Calculated properties

r2SCAN+rVV10 predicts that a free-standing HfO2 slab (parent phase: monoclinic P21/c, orientation: (111), cation layers: 5) (with 4 HF taken up on each face per 49 Å² cell) (remark: not checked against measurements; sensitive to the arrangement of H) has an abs. face-to-face vacuum-level offset of 0.00 eV and an IE shift vs. bare film (from bulk Ev, avg. of both faces) of 0.48 eV.

PBEsol on r2SCAN+rVV10 geometries predicts that a free-standing (01-12) film of 8 cation layers cut from α (corundum, R-3c) Al2O3 (indexed on a 4.8 × 4.8 × 13.0 Å cell, with 1 × (O replaced by NH) on each face per 24 Å² cell) (remark: not checked against measurements; sensitive to the arrangement of H) has an abs. face-to-face vacuum-level offset of 0.00 eV.